1. Ti₄FeIr₅ (P4/mmm): DFT (r2SCAN) mean Bader basin volume (Ti) 8.8 Å³, mean Bader basin volume (Fe) 10.1 Å³, mean Bader basin volume (Ir) 20.3 Å³
2. La2MnO2Se2 (P-4m2): DFT (r2SCAN) mean Bader basin volume (La) 19.8 Å³, mean Bader basin volume (Mn) 15.0 Å³, mean Bader basin volume (O) 13.2 Å³, mean Bader basin volume (Se) 34.2 Å³
3. BaSrH2F6 (C2/c): DFT (r2SCAN) mean Bader basin volume (Ba) 23.8 Å³, mean Bader basin volume (Sr) 16.2 Å³, mean Bader basin volume (H) 0.8 Å³, mean Bader basin volume (F) 14.6 Å³
4. Zr₃PtS (Cmcm): DFT (r2SCAN) mean Bader basin volume (Zr) 16.1 Å³, mean Bader basin volume (Pt) 29.6 Å³, mean Bader basin volume (S) 21.1 Å³